Compound  Space group  Method  Result
WMo2Te6  P3m1  r2SCAN+rVV10 shifted to the HSE06 gap  refractive index at 589 nm (across c) 4.99; refractive index at 589 nm (along c) 3.79
K2CdP2O6  C2/m  r2SCAN shifted to the HSE06 gap  refractive index at 589 nm (nearly perpendicular to the bc plane) 1.70; refractive index at 589 nm (along b) 1.70; refractive index at 589 nm (at 7° from c) 1.72
Fr2SiB4O9  C2  r2SCAN shifted to the HSE06 gap  refractive index at 589 nm (at 55° from a) 1.61; refractive index at 589 nm (along b) 1.61; refractive index at 589 nm (at 12° from c) 1.63
K3Ti2NbO8  P-3m1  r2SCAN shifted to the HSE06 gap  refractive index at 589 nm (across c) 1.93; refractive index at 589 nm (along c) 2.05
NaLiHgO2  P3m1  r2SCAN shifted to the HSE06 gap  refractive index at 589 nm (across c) 2.15; refractive index at 589 nm (along c) 2.85
KPb2LaSe4  P2/m  r2SCAN shifted to the HSE06 gap with spin–orbit coupling  refractive index at 589 nm (at 52° from c) 3.34; refractive index at 589 nm (along b) 3.46; refractive index at 589 nm (at 33° from a) 3.83
CsSrBr2Cl  P4/mmm  r2SCAN+rVV10 shifted to the HSE06 gap  refractive index at 589 nm (across c) 1.68; refractive index at 589 nm (along c) 1.67
C4H8CrO5  C2/c  r2SCAN+U+rVV10 shifted to the HSE06 gap  refractive index at 589 nm (at 55° from a) 1.57; refractive index at 589 nm (along b) 1.62; refractive index at 589 nm (at 28° from c) 1.70